Calculated properties

pair of neutral Ti and Hf atoms in vacuum, lowest electronic state found, relative to the separate atoms by scalar-relativistic LDA (remark: not checked against measurements) => potential energy of interaction with the atoms 0.7 Å apart 613.9 eV, potential energy of interaction with the atoms 0.8 Å apart 354.2 eV, potential energy of interaction with the atoms 0.9 Å apart 207.1 eV